Computed values

When a free-standing (100) film of 6 cation layers cut from polar orthorhombic (Pca21) HfO2 (polar axis c, with 2 NH3 taken up on each face per 25 Å² cell) is calculated with r2SCAN+rVV10 (remark: not checked against measurements; it may have no barrier to the lower form; only metastable), the effective coordination number in cation layer 1 (counted from the surface, mean of both faces) is 5.5 and the effective coordination number in cation layer 2 (counted from the surface, mean of both faces) is 6.0.